Simulation summary

## AgLaMgNa (F-43m), on the lattice of CaMgLaAg
DFT-PBEsol results
density of states within about 0.2 eV of the Fermi level: 0.981 states/eV per atom
mean Fermi velocity: 3.151 10⁵ m/s
Drude plasma energy (mean over directions): 3.729 eV
resistivity times mean free path, ρλ (mean over directions): 13.45 10⁻¹⁶ Ω m²

## Ge2SiC (P-4m2), +2.25% uniaxial strain along [110]
MS2 results
density of states within about 0.2 eV of the Fermi level: 0.035 states/eV per atom

## BiAgCd (P63mc)
DFT-PBEsol results
density of states within about 0.2 eV of the Fermi level: 0.387 states/eV per atom
shear modulus (Hill average): 7.67 GPa
Young's modulus (Hill average): 22.08 GPa
elastic constant C11: 73.74 GPa
elastic constant C12: 67.86 GPa
elastic constant C13: 49.15 GPa

## NiGe (P4/nmm)
DFT-r2SCAN results
density of states within about 0.2 eV of the Fermi level: 0.300 states/eV per atom
mean Fermi velocity: 6.038 10⁵ m/s

## Au3Ru (Pm-3m), on the lattice of RuPt3
DFT (LDA) results
density of states within about 0.2 eV of the Fermi level: 1.210 states/eV per atom
mean Fermi velocity: 2.781 10⁵ m/s

## Al5Cu (C2/m)
DFT-r2SCAN results
density of states within about 0.2 eV of the Fermi level: 0.356 states/eV per atom
shear modulus (Hill average): 44.49 GPa
Young's modulus (Hill average): 116.4 GPa
Poisson's ratio (Hill average): 0.309
longitudinal speed of sound in a polycrystal: 6.651 km/s
transverse speed of sound in a polycrystal: 3.498 km/s

## Rh2In2Sn (P-3m1), -3% biaxial strain in the (0001) plane
DFT-r2SCAN results
density of states within about 0.2 eV of the Fermi level: 0.373 states/eV per atom
mean in-plane stress, positive in tension: -6.733 GPa

## Nb4GaSi (I422)
DFT (LDA) results
density of states within about 0.2 eV of the Fermi level: 0.683 states/eV per atom

## Ni4W (I4/m)
DFT-r2SCAN results
density of states within about 0.2 eV of the Fermi level: 0.873 states/eV per atom

## Pb4AgNi (P4/mmm)
r2SCAN+rVV10 results
density of states within about 0.2 eV of the Fermi level: 0.500 states/eV per atom

## TiAuB (Cmcm)
DFT-PBEsol results
density of states within about 0.2 eV of the Fermi level: 0.358 states/eV per atom
shear modulus (Hill average): 121.4 GPa
Young's modulus (Hill average): 304.8 GPa
Poisson's ratio (Hill average): 0.255
longitudinal speed of sound in a polycrystal: 5.676 km/s
transverse speed of sound in a polycrystal: 3.254 km/s

## RhReZr2 (P4/mmm), on the lattice of Zr2FeRh
DFT-HSE06 results
density of states within about 0.2 eV of the Fermi level: 0.233 states/eV per atom

## BaAg2P2 (I4/mmm), on the lattice of BaCu2P2
DFT-r2SCAN results
density of states within about 0.2 eV of the Fermi level: 0.463 states/eV per atom

## Ba2LaPdO6 (Fm-3m)
rev-vdW-DF2 results
density of states within about 0.2 eV of the Fermi level: 0.896 states/eV per atom

## Al2ZnNiIr2Zr3 (Amm2), on the lattice of Ti3Ir2NiZnAl2
r2SCAN+SOC results
density of states within about 0.2 eV of the Fermi level: 0.444 states/eV per atom

## α-Ta, +2.25% shear strain between [110] and [001]
mBEEF results
density of states within about 0.2 eV of the Fermi level: 1.315 states/eV per atom
mean Fermi velocity: 6.221 10⁵ m/s
energy relative to the unstrained cell: 1.972 meV/atom
shear stress: 1.552 GPa

## GaAgRbF6 (C2)
DFT-HSE06 results
remark: doubtful: the average over energy may be far from the value at the Fermi level itself, and can even change the other way
density of states within about 0.2 eV of the Fermi level: 0.570 states/eV per atom

## Au2BaBP (I4mm)
vdW-DF results
remark: doubtful: it relaxed to a cell whose proportions differ from the given one's by over 8%
density of states within about 0.2 eV of the Fermi level: 0.319 states/eV per atom

## RhTi4 (R-3m)
DFT-PBEsol results
density of states within about 0.2 eV of the Fermi level: 1.091 states/eV per atom
shear modulus (Hill average): 69.62 GPa
Young's modulus (Hill average): 180.5 GPa
elastic constant C11: 234.1 GPa
elastic constant C12: 111.9 GPa
elastic constant C13: 91.70 GPa

## Sn2CuAu2Co (Immm), -1.5% uniaxial strain along [100]
TASK results
remark: not the ground state; doubtful: the run may have ended in a false, metastable or unconverged electronic or spin state
density of states within about 0.2 eV of the Fermi level: 0.557 states/eV per atom
spin polarisation near the Fermi level: -54.48 %
largest spin moment on one atom: 1.721 μB

## Al4AuCu3 (P4/mmm)
HISS+SOC results
density of states within about 0.2 eV of the Fermi level: 0.232 states/eV per atom

## Tl2SbBi (I-42d)
DFT-HSE06 results
density of states within about 0.2 eV of the Fermi level: 0.097 states/eV per atom

## CuIr (P4/nmm)
r2SCAN+SOC results
density of states within about 0.2 eV of the Fermi level: 0.692 states/eV per atom
mean Fermi velocity: 3.247 10⁵ m/s

## TaRhCo (P63/mmc), +3% biaxial strain in the (0001) plane
DFT-r2SCAN results
density of states within about 0.2 eV of the Fermi level: 0.969 states/eV per atom
energy relative to the unstrained cell: 40.38 meV/atom
mean in-plane stress, positive in tension: 14.99 GPa

## α-IrV (Cmmm)
DFT-r2SCAN results
density of states within about 0.2 eV of the Fermi level: 0.510 states/eV per atom
mean Fermi velocity: 3.022 10⁵ m/s
shear modulus (Hill average): 129.7 GPa
Young's modulus (Hill average): 339.3 GPa
Poisson's ratio (Hill average): 0.309
longitudinal speed of sound in a polycrystal: 5.623 km/s

## IrMoWTi (F-43m)
DFT (LDA) results
density of states within about 0.2 eV of the Fermi level: 0.744 states/eV per atom
mean Fermi velocity: 3.703 10⁵ m/s

## V2YGe2 (I4/mmm)
DFT (LDA) results
density of states within about 0.2 eV of the Fermi level: 0.384 states/eV per atom

## ZnCo4Nb3 (R-3m), on the lattice of Cr3Co4Zn
DFT (LDA) results
density of states within about 0.2 eV of the Fermi level: 0.958 states/eV per atom

## Al2ZnAgY (I4mm)
SCAN results
density of states within about 0.2 eV of the Fermi level: 0.372 states/eV per atom

## InSnNi2 (P4/mmm)
DFT-r2SCAN results
density of states within about 0.2 eV of the Fermi level: 0.321 states/eV per atom
mean Fermi velocity: 7.342 10⁵ m/s

## HfAs (P4/nmm)
DFT-r2SCAN results
remark: doubtful
density of states within about 0.2 eV of the Fermi level: 0.433 states/eV per atom
mean Fermi velocity: 8.347 10⁵ m/s
Drude plasma energy (mean over directions): 6.650 eV
Drude plasma energy (in the basal plane): 6.647 eV
Drude plasma energy (along c): 6.657 eV
resistivity times mean free path, ρλ (mean over directions): 9.874 10⁻¹⁶ Ω m²

## TiMoSi3C5 (P3m1)
LDA (VWN) results
density of states within about 0.2 eV of the Fermi level: 0.313 states/eV per atom